Task: estimate the MACE-MPA-0 (machine-learned potential) result for MnAu6Zn in C2/m.
Answer: incompressibility 124 GPa

Q: What does DFT (r2SCAN) give for PdAgZnCd in F-43m?
A: The incompressibility is 118 GPa.

Q: What does DFT-PBEsol give for MgPtAu6 in I4/mmm?
A: The incompressibility is 165 GPa.

Task: estimate the SevenNet-l3i5 (machine-learned potential) result for Cd2Hg2STe3 in R3m.
Answer: incompressibility 35 GPa

Task: estimate the DFT-PBEsol result for ScAuAg in P4/mmm.
Answer: incompressibility 122 GPa

Task: estimate the hybrid DFT (HSE06) result for Cs2PdH6 in Fm-3m (on the lattice of Rb2PdH6).
Answer: incompressibility 24 GPa

Q: What does SevenNet-0 (machine-learned potential) give for CdAuF5 in P-1?
A: The incompressibility is 21 GPa.

Q: What does MACE-MPA-0 (machine-learned potential) give for Ce2IrRh5B2 in I4/mmm?
A: The incompressibility is 197 GPa.

Task: estimate the PET-OMat-S (machine-learned potential) result for Nb2Cu3 in P4/nmm.
Answer: incompressibility 150 GPa

Task: estimate the DFT (r2SCAN) result for Mg2Y3Al in P-3m1.
Answer: incompressibility 52 GPa

Q: What does SevenNet-l3i5+D3(BJ) (machine-learned potential) give for SrNb2Se6 in P-31m?
A: The incompressibility is 43 GPa.

Q: What does DFT (r2SCAN) give for ZrRhPdAg in Pmmm?
A: The incompressibility is 178 GPa.

Q: What does MACE-MPA-0 (machine-learned potential) give for Ta3Co4Ge2Si2 in Immm?
A: The incompressibility is 231 GPa.

Task: estimate the PET-OMAD-S (machine-learned potential) result for half-Heusler HfPtPb in F-43m.
Answer: incompressibility 131 GPa

Task: estimate the PET-OMat-S (machine-learned potential) result for Pb4Mg2Se5Te in P-3m1.
Answer: incompressibility 47 GPa

Task: estimate the SevenNet-0+D3(BJ) (machine-learned potential) result for Li2HgSiS2Se2 in Fmm2.
Answer: incompressibility 36 GPa

Q: What does MACE-MPA-0 (machine-learned potential) give for InGa3BP5 in R3m?
A: The incompressibility is 76 GPa.

Task: estimate the MACE-MPA-0 (machine-learned potential) result for Pt4Cu3Sn in I4/mmm.
Answer: incompressibility 175 GPa

Q: What does MACE-MPA-0 (machine-learned potential) give for PbCdSTe in R3m?
A: The incompressibility is 46 GPa.

Q: What does hybrid DFT (HSE06) give for RbK2Cu3Sb2 in R-3m (on the lattice of RbK2Cu3As2)?
A: The incompressibility is 37 GPa.

Q: What does PET-OMat-S (machine-learned potential) give for Mg3CdO4 in Cmmm?
A: The incompressibility is 144 GPa.

Q: What does EAM (force field) give for FeCo9Pd2 in P3m1?
A: The incompressibility is 173 GPa.

Task: estimate the DFT (r2SCAN) result for Cu8Ru in I4/mmm.
Answer: incompressibility 176 GPa

Q: What does PET-OMat-S (machine-learned potential) give for CsNa2SbSe4 in I-42m?
A: The incompressibility is 16 GPa.

Q: What does hybrid DFT (HSE06) give for Mg2Pt9Ru in P4/mmm?
A: The incompressibility is 232 GPa.

Q: What does DFT-PBEsol give for CuHg2AlSe4 in I-42m?
A: The incompressibility is 60 GPa.

Task: estimate the DFT (r2SCAN) result for bct Sn in I4/mmm.
Answer: incompressibility 51 GPa
When Sn (I4/mmm) is measured, the bulk modulus is 56.65 GPa (body-centered tetragonal, high-pressure phase, extrapolated to zero pressure, diamond anvil XRD).

Task: estimate the EAM (force field) result for Co4PtNi in P-6m2.
Answer: incompressibility 184 GPa

Task: estimate the PET-MAD-S 1.6+D3(BJ) (machine-learned potential) result for Cs2Na3Br5 in C2/m.
Answer: incompressibility 18 GPa

Q: What does PET-OMat-S (machine-learned potential) give for PdCu2Sn4 in R-3m?
A: The incompressibility is 79 GPa.

Task: estimate the MACE-MPA-0 (machine-learned potential) result for LaFeIrSi2 in I-4m2.
Answer: incompressibility 133 GPa

Q: What does PET-MAD-S 1.6 (machine-learned potential) give for Cd5Zn3Se6Te2 in R3m?
A: The incompressibility is 48 GPa.